Simulation summary

dimercury difluoride (HgF) (I4/mmm, tetragonal) was studied in HSE06, where its calculated E_gap equals 2.0 eV.

GaAl2As2Sb (Pm) was studied in PBEsol, where its atomic volume equals 25 A^3/atom.

Within LDA, Cd₆Ni₃RhCo₂ (Immm, orthorhombic) is found to have a total magnetic moment per atom of 0.0 Bohr magnetons per atom.

Within HSE06, Pd₂YbSi₂ (I4/mmm, tetragonal) is found to have a N(E) within ~0.2 eV of E_F of 0.478 states/eV per atom.

Within r²SCAN+D3(BJ)-ATM, β-lithium aluminide (Fd-3m, cubic) (biaxially strained by +2.25% in the (110) plane) (remark: doubtful: the differences between the cells may be largely numerical noise or rounding) is found to have a ρ × λ (directional average) of 40.43 10⁻¹⁶ Ω m².

Hf3S3Se2Te (P3m1) was studied in LDA, where its N(E) within ~0.2 eV of E_F equals 0.196 states/eV per atom.

Within revTPSS, MgHf2Pt2 (Immm) is found to have a N(E) within ~0.2 eV of E_F of 0.761 states/eV per atom.

PtMo₂Nb (P4/mmm, tetragonal) was studied in PBEsol, where its minimum optical phonon frequency ω_min at the Γ point (imaginary modes negative) equals 137.5 cm-1.

Al₄Ta (I4/m, tetragonal) was studied in MACE-MPA-0 (machine-learned potential), where its heat of formation equals -0.2 eV/atom.

ordered Zn₂PbSe₂Te₀.₅S₀.₅ (Cm, monoclinic) (constrained to the Zn₄Hg₂Se₄TeS lattice) was studied in HSE06, where its calculated minimum direct band gap equals 1.235 eV.

HfCa₂Se₄ (I4/mmm, tetragonal) was studied in HSE06, where its atomic volume equals 28 A^3/atom.

Within HSE06, BaCa₂PBi (P4mm, tetragonal) is found to have a calculated minimum direct band gap of 1.811 eV.

Within HSE06, Sc₂MgSiO₆ (I4/m, tetragonal) is found to have an atomic volume of 9 A^3/atom.

Within r2SCAN, BiK₂CsF₆ (R3, rhombohedral) is found to have a max. Γ phonon freq. (computed cell) of 437.6 cm-1.

SnPbS₂ (R-3m, rhombohedral) (biaxially strained by +0.5% in the (0001) plane) was studied in r2SCAN, where its strain energy equals 0.325 meV per atom and its average in-plane stress (tensile positive) equals 0.454 GPa.

Ba2GeSiN4 (I-4) was studied in PBEsol, where its electron band mass equals 1.29 mₑ.